Computed values

DD-r2SCAN gives Cd on C's site in C [Fd-3m] (net spin 3 μB at charge +1 and 2 μB at charge 0) an ε(0/+) − Ev of 1.80 eV and an Ec − ε(0/+) of 3.79 eV.